Computed values

CaMgSc4O8 [R3m], Ag substituting for Ca, 1 in 4 by PBEsol => total magnetic moment per cell 1 μ_B, largest atomic spin magnetic moment 0.419 μ_B
ScTlIn2Cl6 [No. 146], Tl-site Mg, site fraction 1/4 by r2SCAN => total magnetic moment per cell 1 μ_B, largest atomic spin magnetic moment 0.233 μ_B
SrTa4O11 [No. 182], Ta-site Mn (site 2 of 2), site fraction 1/8 by PBEsol+SOC => total magnetic moment per cell 2.007 μ_B, largest atomic spin magnetic moment 1.854 μ_B, maximum absolute site-resolved orbital moment m_orb 0.025 μ_B
Ga4AlP5 [R3m], neutral Ga vacancy (site 1 of 4), 40-atom cell by r2SCAN (remark: doubtful: the moment doesn't fit the electron count, so bands are partly filled on this k-mesh) => total magnetic moment per cell 1.181 μ_B, largest atomic spin magnetic moment 0.281 μ_B
Ba2LaRuO6 [No. 148], O-site As, site fraction 1/18 by r2SCAN+D3(BJ) (remark: not the ground state) => total magnetic moment per cell 8 μ_B, largest atomic spin magnetic moment 1.712 μ_B
tin disulfide [No. 122], Sn-site Bi, site fraction 1/10 by PBEsol+D3 => total magnetic moment per cell 1 μ_B, largest atomic spin magnetic moment 0.203 μ_B
La2NiRuO6 [No. 14], Ni-site Sb, site fraction 1/4 by r2SCAN+rVV10 => total magnetic moment per cell 11 μ_B, largest atomic spin magnetic moment 1.654 μ_B
Rb2AgCrCl6 [No. 148], Cl-site S, site fraction 1/18 by r2SCAN+rVV10 (remark: doubtful) => total magnetic moment per cell 8 μ_B, largest atomic spin magnetic moment 2.857 μ_B
KCuHfS3 [No. 63], neutral antisite Cu on the Hf sublattice, 36 atoms per supercell by r2SCAN+rVV10 (remark: doubtful: the moment doesn't fit the electron count, so bands are partly filled on this k-mesh) => total magnetic moment per cell 2.59 μ_B, largest atomic spin magnetic moment 0.478 μ_B
Sr3MnN3 [No. 63], Mn-site Pt, site fraction 1/4 by PBEsol => total magnetic moment per cell 1 μ_B, largest atomic spin magnetic moment 1.074 μ_B
Cu3P2O8 [No. 146], neutral H interstitial defect, 26 atoms per supercell by r2SCAN+rVV10 (remark: not the ground state) => total magnetic moment per cell 5 μ_B, largest atomic spin magnetic moment 0.640 μ_B
ScSnF5 [C2/c], neutral Sc interstitial, 28-atom cell by r2SCAN => total magnetic moment per cell 1 μ_B, largest atomic spin magnetic moment 0.243 μ_B
β-tellurium trioxide, Te-site Hf, site fraction 1/8 by r2SCAN => total magnetic moment per cell 2 μ_B, largest atomic spin magnetic moment 0.154 μ_B
SrRhO6At [No. 149], neutral H interstitial defect, 27 atoms per supercell by r2SCAN => total magnetic moment per cell 1 μ_B, largest atomic spin magnetic moment 0.344 μ_B
Cd6S5Se [No. 157], neutral vacant Cd site (site 2 of 3), 36 atoms per supercell by LDA (remark: doubtful: the moment doesn't fit the electron count, so bands are partly filled on this k-mesh) => total magnetic moment per cell 0.815 μ_B, largest atomic spin magnetic moment 0.170 μ_B
lithium orthoniobate [No. 217], Li-site Si, site fraction 1/12 by PBEsol => total magnetic moment per cell 0.969 μ_B, largest atomic spin magnetic moment 0.184 μ_B
AcCd2BiO6 [No. 146], O-site N (site 1 of 2), site fraction 1/18 by PBEsol => total magnetic moment per cell 1 μ_B, largest atomic spin magnetic moment 0.613 μ_B
scheelite lanthanum niobate, Nb-site Al, site fraction 1/8 by DD-r2SCANH => total magnetic moment per cell 2 μ_B, largest atomic spin magnetic moment 0.430 μ_B
ordered InP0.125As0.75Sb0.125 [No. 8], In-site Ti (site 8 of 8), site fraction 1/16 by SCAN+rVV10 => total magnetic moment per cell 0.925 μ_B, largest atomic spin magnetic moment 0.792 μ_B
Ca2MnBr6, neutral Mn-on-Ca antisite in a sheet, 27-atom cell by LDA => total magnetic moment per cell 20 μ_B, largest atomic spin magnetic moment 4.802 μ_B
BaMnZnSe3 [Cmcm], Sb substituting for Se (6-fold site), 1 in 18 by PBEsol (remark: not the ground state) => total magnetic moment per cell 29 μ_B, largest atomic spin magnetic moment 4.421 μ_B
Mg2HfO4 [No. 227], neutral vacant Mg site, 28 atoms per supercell by LAK => total magnetic moment per cell 2 μ_B, largest atomic spin magnetic moment 0.371 μ_B
Ba6Ni5O15 [No. 155], Ni-site As (site 2 of 3), site fraction 1/5 by PBEsol+U => total magnetic moment per cell 3 μ_B, largest atomic spin magnetic moment 1.751 μ_B
Ga3As2Sb [No. 146], neutral vacant Ga site (site 1 of 4), 24 atoms per supercell by WC (remark: doubtful) => total magnetic moment per cell 0.000 μ_B, largest atomic spin magnetic moment 0.000 μ_B
B-tantalum pentoxide, Ta-site Mn, site fraction 1/8 by HLE17 => total magnetic moment per cell 1.995 μ_B, largest atomic spin magnetic moment 2.612 μ_B
Al6P3As2Sb [Cm], Hg substituting for Al (site 4 of 6), 1 in 36 by DD-r2SCANH (remark: doubtful) => total magnetic moment per cell 1 μ_B
BaN3Cl [P21/m], C substituting for N (3-fold site), 1 in 18 by PBEsol (remark: doubtful: it relaxed to a cell whose proportions differ from the given one's by over 8%) => total magnetic moment per cell 1 μ_B, largest atomic spin magnetic moment 0.252 μ_B
KInO2 [No. 166], In-site Zn, site fraction 1/7 by PBEsol+D3(BJ) => total magnetic moment per cell 1 μ_B, largest atomic spin magnetic moment 0.124 μ_B
BaLa2O4 [No. 63], O-site P (next to 2 Ba and 2 La), 12.5% P-doped by optPBE-vdW (remark: doubtful) => total magnetic moment per cell 0.143 μ_B, largest atomic spin magnetic moment 0.050 μ_B
ordered AlTa0.5Nb0.5O4 [No. 5], neutral antisite Ta on the Al sublattice (site 1 of 2), 24 atoms per supercell by mBJ (remark: doubtful) => total magnetic moment per cell 2 μ_B, largest atomic spin magnetic moment 0.922 μ_B
CsSrBi [P4/nmm], K substituting for Sr, 1 in 8 by r2SCAN (remark: doubtful) => total magnetic moment per cell 1 μ_B
InTeI [No. 12], neutral antisite Te on the I sublattice, 36 atoms per supercell by r2SCAN+D3(BJ)-ATM => total magnetic moment per cell 1 μ_B, largest atomic spin magnetic moment 0.497 μ_B